r2SCAN meta-GGA run on Y(CN2)F in P21/m finished: rms displacement at 298 K (Y, a) = 0.071 Å, rms displacement at 298 K (Y, b) = 0.063 Å, rms displacement at 298 K (Y, c) = 0.075 Å, rms displacement at 298 K (C, a) = 0.067 Å, rms displacement at 298 K (C, b) = 0.082 Å, rms displacement at 298 K (C, c) = 0.084 Å
r²SCAN+U+rVV10 run on CdCl2-type nickel chloride finished: rms displacement at 298 K (Ni, c) = 0.121 Å, rms displacement at 298 K (Ni, perpendicular to c) = 0.090 Å, rms displacement at 298 K (Cl, c) = 0.115 Å, rms displacement at 298 K (Cl, perpendicular to c) = 0.100 Å
r2SCAN meta-GGA run on ScGeNbO6 in P42nm finished: rms displacement at 298 K (O, c) = 0.068 Å, rms displacement at 298 K (O, perpendicular to c) = 0.074 Å
r²SCAN+rVV10 run on Na6MnSe4 in P63mc finished: rms displacement at 298 K (Na, c) = 0.170 Å, rms displacement at 298 K (Na, perpendicular to c) = 0.160 Å, rms displacement at 298 K (Mn, c) = 0.126 Å, rms displacement at 298 K (Mn, perpendicular to c) = 0.117 Å, rms displacement at 298 K (Se, c) = 0.137 Å, rms displacement at 298 K (Se, perpendicular to c) = 0.129 Å
r2SCAN meta-GGA run on SrCdOS in P63mc finished: rms displacement at 298 K (Sr, c) = 0.117 Å, rms displacement at 298 K (Sr, perpendicular to c) = 0.090 Å, rms displacement at 298 K (Cd, c) = 0.103 Å, rms displacement at 298 K (Cd, perpendicular to c) = 0.116 Å, rms displacement at 298 K (O, c) = 0.102 Å, rms displacement at 298 K (O, perpendicular to c) = 0.102 Å
r2SCAN meta-GGA run on Li7SbO6 in R3 finished: rms displacement at 298 K (Li, c) = 0.110 Å, rms displacement at 298 K (Li, perpendicular to c) = 0.104 Å, rms displacement at 298 K (Sb, c) = 0.056 Å, rms displacement at 298 K (Sb, perpendicular to c) = 0.059 Å, rms displacement at 298 K (O, c) = 0.081 Å, rms displacement at 298 K (O, perpendicular to c) = 0.079 Å
r2SCAN meta-GGA run on MgGeB2O6 in C2/c finished: rms displacement at 298 K (B, a) = 0.058 Å, rms displacement at 298 K (B, b) = 0.061 Å, rms displacement at 298 K (B, c) = 0.067 Å, rms displacement at 298 K (O, a) = 0.064 Å, rms displacement at 298 K (O, b) = 0.066 Å, rms displacement at 298 K (O, c) = 0.063 Å
r2SCAN meta-GGA run on Nb2Co2AlBi in I-42d finished: rms displacement at 298 K (Bi, c) = 0.064 Å, rms displacement at 298 K (Bi, perpendicular to c) = 0.060 Å